At the r²SCAN+SOC level, the point defect Sb_Te (next to 5 Pb and 1 Sn) in Hg1 Pb3 Sn2 Te6 in Pm (1 of 12 replaced) (remark: doubtful: the cells may differ in a second way, such as a distortion that only some of them made, so their differences needn't come from the stated change) shows a D(E) averaged from about 0.4 eV below to about 0.4 eV above E_F of 0.315 states/eV per atom.
According to WC, the Ge2 Mg1 Ru2 (1 0 0) surface in I4/mmm (d_slab = 8.4 Å) has a work function of 4.5 eV.
At the r2SCAN level, Cr2 V1 W1 in Fm-3m shows a cell parameter a of 5.915 angstrom.
At the MS2 level, As2 Be1 Cs4 in R-3m shows a theoretical band-gap energy of 1.3 eV.
According to r2SCAN, the point defect Pb_W (site 2 of 2) in γ-WO3 (1 of 8 replaced) (remark: doubtful: it includes the strain energy of another functional's geometry) has a substitution energy E_sub of 9.9 eV.
According to LDA, the Ni1 Sb1 Sn1 (0001) surface in R-3m (d_slab = 14.1 Å) has a work function of 4.7 eV.
According to HSE06, the point defect Re_W in O4 Sr1 W1 in C2/c (1 of 4 replaced) has a theoretical largest spacing between adjacent energy levels near the Fermi level of 3.208 eV, a theoretical occupied-unoccupied gap of 2.089 eV, a total magnetic moment per cell of 1 μ_B and a largest atomic spin magnetic moment of 0.427 μ_B.
At the LDA level, the Ag4 Ca5 Zn1 (1 0 1) surface in P4/mmm (d_slab = 7.2 Å) (remark: doubtful: it includes the strain energy of another functional's geometry) shows a surface energy of 0.9 J/m^2.
At the PBEsol level, the Cu1 Mg4 Pt1 (1 0 0) surface in I422 (d_slab = 12.8 Å) (remark: doubtful) shows a D(E) averaged from about 0.2 eV below to about 0.2 eV above E_F of 0.349 states/eV per atom.
According to BEEF-vdW, the point defect Au_Ir in Ir2 Ru1 Si2 in P-3m1 (1 of 12 replaced) (remark: doubtful: it includes the strain energy of another functional's geometry) has a substitution energy E_sub of 1.0 eV.
At the PBEsol level, Bi1 Zr1 in P4/nmm shows a cell parameter a of 3.960 angstrom and a c lattice constant of 6.253 angstrom.
At the rev-vdW-DF2 level, In2 Ni4 Sr1 in I4/mcm shows a D(E) averaged from about 0.4 eV below to about 0.4 eV above E_F of 0.915 states/eV per atom.
According to r2SCAN, the (001) surface of γ-MnO2 in C2/m (19.6 Å film) (remark: not the ground state) has a surface energy of 1.0 J/m^2.
According to r²SCAN+rVV10, the point defect Ni_Al^{0} (site 4 of 6) in Ag1 Al6 Ni1 Ti4 in Imm2 (cell size N_atoms = 24) has a D(E) averaged from about 0.4 eV below to about 0.4 eV above E_F of 0.698 states/eV per atom.
According to LDA, the point defect Va_Ti^{0} in Al1 Ni2 Ti1 in P6_3/mmc (32-atom simulation cell, with respect to the elemental phases) (remark: doubtful: it includes the strain energy of another functional's geometry) has a ΔE_f of 4.3 eV.
According to MACE-MPA-0 (machine-learned potential), the point defect Ga_i^{0} in Ag14 Ga1 Ge1 in Amm2 (32-atom simulation cell, with respect to the elemental phases) has a ΔE_f of 1.4 eV.